Computed values

Task: estimate the r2SCAN+U result for tetragonal CeMnPuO6 in P4_2nm, no. 102.
Answer: volume 13.9 Å³/atom

Task: estimate the r2SCAN result for monoclinic In3Sn in C2/m, no. 12.
Answer: plasma frequency 9.22 eV, rms Fermi velocity 13.8 ×10⁵ m/s, resistivity times mean free path 8.36 ×10⁻¹⁶ Ω m², lowest plasma frequency 8.85 eV, highest plasma frequency 9.51 eV and resistivity times mean free path along best axis 8.07 ×10⁻¹⁶ Ω m²

Q: What does HSE06 give for rhombohedral Ho3ScO6 in R-3, no. 148 (remark: 4f levels left out)?
A: The theoretical least direct gap is 6.09 eV.

Task: estimate the r2SCAN shifted to the HSE06 gap result for cubic SrGd2O4 in Fd-3m, no. 227.
Answer: onset of direct absorption at 10 per μm 5.69 eV, direct absorption at 589 nm 0.00 per μm and efficiency of an ideal solar cell 0.5 μm thick by direct absorption 0.0 %

Task: estimate the r2SCAN+rVV10 result for C17H9Cl2NO3Zn in P-1.
Answer: energy of formation -0.25 eV/atom

Task: estimate the r2SCAN result for tetragonal Ti3Co2Rh in P4/mmm, no. 123.
Answer: mean interband ε2 from 800 to 2500 nm 29

Q: What does r2SCAN give for monoclinic Tl2V8O21 in C2/m, no. 12?
A: The mean Bader basin volume (Tl) is 27.5 Å³, the mean Bader basin volume (V) is 6.7 Å³ and the mean Bader basin volume (O) is 14.1 Å³.

Q: What does r2SCAN give for monoclinic Na2Ca3HfO6 in C2/m, no. 12?
A: The nearest neighbours (Hf–O) is 2.12 Å, the nearest neighbours (Ca–O) is 2.29 Å and the nearest neighbours (Na–O) is 2.40 Å.